DFT results

perovskite phase of SrSnO3, (001) film at -2% biaxial strain, space group P21/m, pseudocubic axes a ≤ b / r2SCAN+rVV10 (remark: this method missed its lab check; r2SCAN+rVV10 missed a lab check of how strain shifts anatase's soft mode) / soft-mode frequency (E ∥ a) 154 cm⁻¹ / soft-mode frequency ωs in the b direction 148 cm⁻¹ / soft TO mode frequency for E ∥ c 222 cm⁻¹ / Δε_soft/ε_ion along a 0.28 / Δε_soft/ε_ion along b 0.25 / relative contribution of the soft mode to the lattice dielectric constant along c 0.10
anatase TiO2 with 1 Lu for Ti and 1 interstitial H in 8 formula units, lowest arrangement found, stress-free, space group Cm, the ideal anatase cell's axes a ≤ b / r2SCAN+rVV10 (remark: this method missed its lab check; the cell is polar, so this may be a frozen ferroelectric's response) / soft-mode frequency (E ∥ a) 223 cm⁻¹ / soft-mode frequency ωs in the b direction 56 cm⁻¹ / soft TO mode frequency for E ∥ c 273 cm⁻¹ / Δε_soft/ε_ion along a 0.16 / Δε_soft/ε_ion along b 0.14 / relative contribution of the soft mode to the lattice dielectric constant along c 0.11
anatase-type TiO2 containing 1 interstitial H and 1 Ti-site Al for every 8 formula units, lowest arrangement found, stress-free, space group P1, the ideal anatase cell's axes a ≤ b / DFT (LDA) (remark: the same calculation in r2SCAN+rVV10 missed its lab check) / soft-mode frequency (E ∥ a) 205 cm⁻¹ / soft-mode frequency ωs in the b direction 251 cm⁻¹ / soft TO mode frequency for E ∥ c 351 cm⁻¹ / Δε_soft/ε_ion along a 0.11 / Δε_soft/ε_ion along b 0.17 / relative contribution of the soft mode to the lattice dielectric constant along c 0.17
anatase TiO2, (112) film at +2% biaxial strain, space group C2/c, the ideal anatase cell's axes a ≤ b / r2SCAN+rVV10 (remark: this method missed its lab check; r2SCAN+rVV10 missed a lab check of how strain shifts anatase's soft mode) / soft-mode frequency (E ∥ a) 226 cm⁻¹ / soft-mode frequency ωs in the b direction 226 cm⁻¹ / soft TO mode frequency for E ∥ c 328 cm⁻¹ / Δε_soft/ε_ion along a 0.47 / Δε_soft/ε_ion along b 0.47 / relative contribution of the soft mode to the lattice dielectric constant along c 0.95
rutile TiO2 with 2 Gd for Ti and 1 O vacancy in 16 formula units, lowest arrangement found, stress-free, space group P1, the ideal rutile cell's axes a ≤ b / DFT (LDA) (remark: the same calculation in r2SCAN+rVV10 missed its lab check; the rutile cell is partly reconstructed; the rutile cell can't hold a distortion that may lower it; the cell is polar, so this may be a frozen ferroelectric's response; undoped rutile TiO2 comes out much too soft) / soft-mode frequency (E ∥ a) 239 cm⁻¹ / soft-mode frequency ωs in the b direction 246 cm⁻¹ / soft TO mode frequency for E ∥ c 54 cm⁻¹ / Δε_soft/ε_ion along a 0.13 / Δε_soft/ε_ion along b 0.13 / relative contribution of the soft mode to the lattice dielectric constant along c 0.46
Al-doped rutile TiO2 with 2 Al replacing Ti and 1 O vacancy per 16 formula units, lowest arrangement found, (101) film at +2% biaxial strain, space group P1, the ideal rutile cell's axes / DFT (LDA) (remark: the same calculation in r2SCAN+rVV10 missed its lab check; the rutile cell can't hold a distortion that may lower it; for one orientation of the dopants; the cell is polar, so this may be a frozen ferroelectric's response; r2SCAN+rVV10 missed a lab check of how strain shifts anatase's soft mode; undoped rutile TiO2 comes out much too soft) / soft-mode frequency (E ∥ a) 81 cm⁻¹ / soft-mode frequency ωs in the b direction 81 cm⁻¹ / soft TO mode frequency for E ∥ c 81 cm⁻¹ / Δε_soft/ε_ion along a 0.28 / Δε_soft/ε_ion along b 0.34 / relative contribution of the soft mode to the lattice dielectric constant along c 0.25
(Y, F) co-doped rutile TiO2 with 1 Y replacing Ti and 1 F replacing O in 8 formula units, lowest arrangement found, stress-free, space group Cm, the ideal rutile cell's axes a ≤ b / DFT (LDA) (remark: the same calculation in r2SCAN+rVV10 missed its lab check; undoped rutile TiO2 comes out much too soft) / soft-mode frequency (E ∥ a) 187 cm⁻¹ / soft-mode frequency ωs in the b direction 187 cm⁻¹ / soft TO mode frequency for E ∥ c 118 cm⁻¹ / Δε_soft/ε_ion along a 0.50 / Δε_soft/ε_ion along b 0.50 / relative contribution of the soft mode to the lattice dielectric constant along c 0.20
CaTiO3-based perovskite alloy with 4 La on the Ca sublattice and 4 Al on the Ti sublattice per 8 formula units, one quasi-random cell, stress-free, space group P1, pseudocubic axes a ≤ b ≤ c / DFT-PBEsol (remark: the same calculation in r2SCAN+rVV10 missed its lab check; the perovskite cell's tilts and polarity may come from its cation order; the cell is polar, so this may be a frozen ferroelectric's response) / soft-mode frequency (E ∥ a) 172 cm⁻¹ / soft-mode frequency ωs in the b direction 140 cm⁻¹ / soft TO mode frequency for E ∥ c 135 cm⁻¹ / Δε_soft/ε_ion along a 0.18 / Δε_soft/ε_ion along b 0.13 / relative contribution of the soft mode to the lattice dielectric constant along c 0.10